Computed values

1. TiP4O12 (C2/c): r2SCAN mean atoms-in-molecules (AIM) charge on Ti 2.50 e, mean atoms-in-molecules (AIM) charge on P 3.89 e, mean atoms-in-molecules (AIM) charge on O -1.50 e
2. La2Sc3Ge4 (P21/c): r2SCAN mean atoms-in-molecules (AIM) charge on La 1.38 e, mean atoms-in-molecules (AIM) charge on Sc 1.49 e, mean atoms-in-molecules (AIM) charge on Ge -1.81 e
3. C11H16BNO4 (P2_1): r²SCAN+rVV10 mean atoms-in-molecules (AIM) charge on C 0.12 e, mean atoms-in-molecules (AIM) charge on H 0.18 e, mean atoms-in-molecules (AIM) charge on B 2.30 e, mean atoms-in-molecules (AIM) charge on O -1.37 e, mean atoms-in-molecules (AIM) charge on N -1.12 e
4. Sr2Cu3 (Cmcm): r2SCAN mean atoms-in-molecules (AIM) charge on Sr 1.27 e, mean atoms-in-molecules (AIM) charge on Cu -0.85 e